orthorhombic In₂Ga₂N₃As in Pmm2, (010) plane strained biaxially by +1.2% / PET-OMAD-S (machine-learned potential) / E_strained − E_unstrained: 2.803 meV per atom / ⟨σ_∥⟩ (tension positive): 2.304 GPa
monoclinic CsRbAu₂Te₂Se₄ in C2 / DFT (r2SCAN) / average high-frequency dielectric constant: 6.468 / zero-frequency electronic refractive index (directional average): 2.543
rhombohedral B₅PAsSb₃ in R3m, (101̄0) plane strained biaxially by -1.5% / PBEsol+D3(BJ) / calculated minimum vertical band gap: 1.033 eV
orthorhombic ZnSbP in I2₁2₁2₁ / DFT (LDA) / ΔE_f: 0.00 eV per atom
MgAs2O6 in C2/m / optB88-vdW / ΔE_f: -1.63 eV per atom
monoclinic ScAlO₃ in P2₁/m, (100) plane strained biaxially by -3% / MACE-MPA-0 (machine-learned potential) / E_strained − E_unstrained: 17.14 meV per atom / ⟨σ_∥⟩ (tension positive): -7.644 GPa
tetragonal Lu₃AgGa₂ in P4/mmm / DFT-PBEsol (remark: without LO-TO splitting) / highest phonon wavenumber at q = 0 (without LO–TO splitting): 146 1/cm
MgCu2SiS2Se2 in C2 / EV93 / CBM effective mass: 0.25 m_e
Cu2HgGeS3Te in Cm / HSE12s / CBM effective mass: 0.14 m_e
tetragonal SiS2 in I-42d, -4.5% uniaxial strain along [001] / DFT (r2SCAN) / calculated E_gap: 3.66 eV
rhombohedral MgGeS₂ in R3̄m / DFT (r2SCAN) / hole eff. mass (directional harmonic avg.): 0.552 m_e
tetragonal NiIn₂ in I4/mcm, fixed IrIn₂ cell / DFT-PBEsol (remark: without LO-TO splitting) / highest phonon wavenumber at q = 0 (without LO–TO splitting): 172 1/cm
tetragonal Cs₂MgI₂Br₂ in I4/mmm / vdW-DF-C09 / calculated E_gap: 3.09 eV
trigonal Nb₆CN₅ in P3̄1m / rSCAN / electronic density of states near the Fermi level (within about 0.4 eV): 0.283 states/eV per atom
trigonal BaLaZn₂Si₂ in P3̄m1, (0001) plane strained biaxially by -2% / DFT (LDA) / calculated E_gap: 0.00 eV
monoclinic Li₃TaO₄ in C2/m / r2SCAN+D3(BJ)-ATM / average high-frequency dielectric constant: 3.734 / zero-frequency electronic refractive index (directional average): 1.933
Cs2KZrOBr5 in I4mm / hybrid DFT (HSE06) / wavenumber of the lowest-lying optical phonon at the Brillouin zone centre (negative if imaginary): -28.11 1/cm
HP-Bi₂O₃ in P31c, (101̄0) plane strained biaxially by -0.8% / DFT-PBEsol (remark: without LO-TO splitting) / highest phonon wavenumber at q = 0 (without LO–TO splitting): 540 1/cm
hexagonal LuCuSi in P6₃/mmc / BEEF-vdW / ΔE_f: -0.59 eV per atom
trigonal Sc₂Pt₃Zn in P3̄m1 / DFT-PBEsol / wavenumber of the lowest-lying optical phonon at the Brillouin zone centre (negative if imaginary): 52.19 1/cm
YCuSn in P4/nmm / DFT-PBEsol / in-plane ρλ product: 22.70 10⁻¹⁶ Ω m² / (ρλ)_c: 34.54 10⁻¹⁶ Ω m² / Hill-averaged Poisson ratio: 0.290 / longitudinal acoustic velocity (polycrystalline average): 4.407 km s⁻¹ / shear sound speed (polycrystalline): 2.397 km s⁻¹ / θ_D from elastic constants: 287.2 K
rhombohedral GaAl₂B₂P₅ in R3m, fixed GaAl₂B₂As₅ cell / DFT (r2SCAN) / calculated minimum vertical band gap: 1.002 eV
rhombohedral KNa₂LaI₆ in R3, (0001) plane strained biaxially by +1.5% / DFT (r2SCAN) / atomic volume: 44.2 A^3/atom
monoclinic ScCuO₂ in C2/m / evGW@r2SCAN / calculated E_gap: 4.26 eV; vs experimental value: ScCuO2 (phase not stated): band gap = 3.5 eV